Simulation summary

PBE run on hafnium monosilicide, (100) surface slab, about 10 Å thick, with Pt for the outermost Hf finished: work function = 4.8 eV
PBEsol run on Al2 Co1 Ir1, (110) surface slab, about 8 Å thick, with Ag for the outermost Al finished: work function = 4.9 eV
r2SCAN run on Ni1 Ru1 Si4(100) surface [C2/m], 6.3 Å film finished: work function = 5.1 eV
PBEsol run on C40 TaSi2 [P6422], (0001) surface, 4.4 Å film finished: work function = 4.4 eV; vs expt.: TaSi2 (P6222): work function = 4.71 eV (298 K)
PBE run on marcasite-type ruthenium diantimonide(100) surface, 12.0 Å film finished: work function = 4.5 eV
AM05 run on ordered Mo0.5W0.5Te2, atomically thin sheet finished: work function = 4.5 eV
PBEsol run on Au1 In1(110) surface [P4/mmm], 10.4 Å film finished: work function = 4.3 eV
r2SCAN run on Cu2 Hf1 Sc1(110) surface [P4/mmm], 9.0 Å film finished: work function = 3.9 eV
LDA run on Mn3 Pt1(0001) surface [P6_3/mmc], 5.9 Å film (remark: doubtful) finished: work function = 5.5 eV
PBEsol run on Ga1 Ru3(0001) surface [P6_3/mmc], 8.6 Å film finished: work function = 4.8 eV
PBEsol run on MoC, (11-20) film, about 7 Å thick, with Si for the outermost C finished: work function = 4.8 eV
PBEsol run on Ni1 Pt1 Si2(010) surface [Pmc2_1], 5.9 Å film finished: work function = 4.7 eV
r2SCAN run on Mo1 Ru1(11-20) surface [P-6m2], 8.2 Å film finished: work function = 4.2 eV
PBEsol run on N3 Ta2 W1, (10-10) surface slab, about 9 Å thick (on the ordered crystal's own axes) finished: work function = 4.7 eV
r2SCAN run on La1 Pd2 Sb2(100) surface [P4/nmm], 9.2 Å film finished: work function = 4.2 eV
PBE run on In3 Ru1(001) surface [P4_2/mnm], 10.9 Å film finished: work function = 4.2 eV
PBE run on HfTe5, sheet finished: work function = 4.5 eV
LDA run on MoSi2-type FeAl2(110) surface, 8.4 Å film (remark: doubtful) finished: work function = 4.6 eV
r2SCAN run on hexagonal close-packed silver(0001) surface, 7.1 Å film finished: work function = 4.5 eV; vs expt.: Ag (Fm-3m): work function = 4.5 eV (approximate value)
PBEsol run on NbMo2, (10-10) film, about 12 Å thick ({211} on the underlying cubic axes), with W for the outermost Mo finished: work function = 4.2 eV
WC run on half-Heusler TaFeSb(110) surface, 18.9 Å film (remark: doubtful) finished: work function = 4.0 eV
PBE run on Nb1 S4 V1(100) surface [Cmmm], 12.3 Å film finished: work function = 5.0 eV
r2SCAN run on Al1 Cu3 In2 O6, (100) surface slab, about 14 Å thick (on the ordered crystal's own axes), with Se for the outermost O finished: work function = 4.8 eV
PBEsol run on cupric oxide(101) surface [P4_2/mmc], 7.6 Å film finished: work function = 5.4 eV; vs expt.: CuO (C2/c): work function = 5.34 eV (photoelectric threshold of semiconductor, surface possibly not fully clean)
PBEsol run on Ag1 Cu2 Sn1(100) surface [Pmn2_1], 6.7 Å film finished: work function = 4.6 eV
PBE run on TaNbSn4Se12, sheet finished: work function = 5.3 eV
r2SCAN+rVV10 run on NbWSe4 [C2/m], sheet, 1 layer finished: work function = 5.5 eV
PBEsol run on ordered Zr0.5Ti0.5Si(100) surface [Pmn2_1], 7.5 Å film finished: work function = 3.8 eV
LDA run on HfTiN2 [P4/mmm], (110) surface, 8.8 Å film finished: work function = 2.7 eV
optB88-vdW run on hafnia, (100) surface slab, about 7 Å thick, with S for the outermost O finished: work function = 4.4 eV
PBEsol run on nickel monoaluminide, (110) surface slab, about 14 Å thick, with Fe for the outermost Al finished: work function = 4.8 eV
PBE run on Ag2 Mg1, (001) surface slab, about 10 Å thick ({0001} on the underlying hexagonal axes), with Sn for the outermost Ag finished: work function = 4.0 eV